Computed values

HCOOH(ads) on F-precovered Ir(211) with an F areal density of 12.8 × 10^14 cm⁻² (lateral cell area: 1.09 nm²) was studied in rev-vdW-DF2, where its nearest-neighbour O_ads–Ir_surf distance equals 2.04 Å, its d_max(O-C) within the adsorbate equals 1.28 Å, its C–H bond length in the adsorbate equals 1.10 Å and its O–H bond length in the adsorbate equals 1.03 Å.